Computed values

| Compound | Symmetry | System | Functional | Result |
|---|---|---|---|---|
| LaLiS$_{2}$ | R3m, #160 | - | DFT (PBEsol) | frequency of the lowest Γ-point optical mode (negative values denote imaginary frequencies) 95.44 cm^-1 |
| Cd$_{3}$STe$_{3}$Zn | Pmm2, #25 | under uniaxial strain of -1% in the [001] direction | PET-OMat-S (machine-learned potential) | frequency of the lowest Γ-point optical mode (negative values denote imaginary frequencies) 31.21 cm^-1 |
| AcNa$_{2}$ScSe$_{4}$ | P2/m, #10 | - | DFT (PBEsol) | frequency of the lowest Γ-point optical mode (negative values denote imaginary frequencies) 53.24 cm^-1; average ε$_{∞}$ 6.561; directionally averaged long-wavelength refractive index 2.561 |
| BiInO$_{4}$ | Cmcm, #63 | - | MACE-MPA-0 (machine-learned potential) | frequency of the lowest Γ-point optical mode (negative values denote imaginary frequencies) 58.67 cm^-1 |
| BeZn4S4Te | R3m | - | DFT (PBEsol) | frequency of the lowest Γ-point optical mode (negative values denote imaginary frequencies) 36.24 cm^-1 |
| Li2GeSiS4 | Fmm2 | - | DFT (PBEsol) | frequency of the lowest Γ-point optical mode (negative values denote imaginary frequencies) 52.79 cm^-1; average ε$_{∞}$ 7.083; directionally averaged long-wavelength refractive index 2.661 |
| BaGe$_{6}$Ir$_{2}$La | Amm2, #38 | - | DFT (r2SCAN) | frequency of the lowest Γ-point optical mode (negative values denote imaginary frequencies) 78.41 cm^-1 |
| LuZr$_{3}$ | P4/mmm, #123 | - | DFT (PBEsol) | frequency of the lowest Γ-point optical mode (negative values denote imaginary frequencies) 65.56 cm^-1 |
| C$_{5}$GeSi$_{5}$Sn | P3m1, #156 | (0001) biaxial strain, ε = +1.6% | PET-MAD-S 1.6 (machine-learned potential) | frequency of the lowest Γ-point optical mode (negative values denote imaginary frequencies) 81.65 cm^-1 |
| Al$_{2}$MgSr | R3m, #160 | - | SevenNet-l3i5 (machine-learned potential) | frequency of the lowest Γ-point optical mode (negative values denote imaginary frequencies) 102.8 cm^-1 |
| sphalerite SeZn | - | under uniaxial strain of +0.75% in the [110] direction | DFT (PBEsol) | frequency of the lowest Γ-point optical mode (negative values denote imaginary frequencies) 207.2 cm^-1 |
| F$_{6}$PbPt | R$\bar{3}$, #148 | at the lattice parameters of NiPbF$_{6}$ | DFT (PBEsol) | frequency of the lowest Γ-point optical mode (negative values denote imaginary frequencies) 80.75 cm^-1 |
| Ca$_{4}$O$_{5}$Zn | I4, #79 | sheared by +1.8% between the [001] and [110] axes | DFT (r2SCAN) | frequency of the lowest Γ-point optical mode (negative values denote imaginary frequencies) 102.1 cm^-1 |
| HfSSe | C2/m | - | rVV10 | frequency of the lowest Γ-point optical mode (negative values denote imaginary frequencies) 47.88 cm^-1 |
| Al$_{3}$AsGaSb$_{3}$ | Pmm2, #25 | (100) biaxial strain, ε = -1.5% | DFT (PBEsol) | frequency of the lowest Γ-point optical mode (negative values denote imaginary frequencies) 54.33 cm^-1 |
| Ge$_{2}$NiRuSr | I$\bar{4}$m2, #119 | - | HISS | frequency of the lowest Γ-point optical mode (negative values denote imaginary frequencies) 133.6 cm^-1 |
| CaGeO$_{5}$Zr | C2/c, #15 | - | DFT (PBEsol) | frequency of the lowest Γ-point optical mode (negative values denote imaginary frequencies) -41.17 cm^-1; average ε$_{∞}$ 3.948; directionally averaged long-wavelength refractive index 1.987 |
| YRu2GeP | I4mm | - | PET-OMat-S (machine-learned potential) | frequency of the lowest Γ-point optical mode (negative values denote imaginary frequencies) 117.0 cm^-1 |
| HfPtSe$_{6}$Zr | P3m1, #156 | sheared by +3.38% between the [11$\bar{2}$0] and [1$\bar{1}$00] axes | r2SCAN+D3(BJ) | frequency of the lowest Γ-point optical mode (negative values denote imaginary frequencies) 19.03 cm^-1 |
| Hf2Ti2O | P4/mmm | - | BEEF-vdW | frequency of the lowest Γ-point optical mode (negative values denote imaginary frequencies) 126.6 cm^-1 |
| CoNi$_{4}$Pd | P3m1, #156 | under uniaxial strain of +2.4% in the [11$\bar{2}$0] direction | PET-OMat-S (machine-learned potential) | frequency of the lowest Γ-point optical mode (negative values denote imaginary frequencies) 63.79 cm^-1 |
| Ga$_{2}$Mg$_{3}$Rh | Immm, #71 | under uniaxial strain of +2% in the [100] direction | DFT (r2SCAN) | frequency of the lowest Γ-point optical mode (negative values denote imaginary frequencies) 85.15 cm^-1 |
| CaO$_{8}$TeZr$_{2}$ | Cmmm, #65 | +3% biaxial strain parallel to (001), zero out-of-plane strain | SevenNet-l3i5+D3(BJ) (machine-learned potential) | frequency of the lowest Γ-point optical mode (negative values denote imaginary frequencies) 84.80 cm^-1 |
| Ba$_{3}$Ga$_{4}$Si$_{4}$Sr | P$\bar{6}$m2, #187 | under uniaxial strain of -0.75% in the [0001] direction | DFT (PBEsol) | frequency of the lowest Γ-point optical mode (negative values denote imaginary frequencies) 19.53 cm^-1 |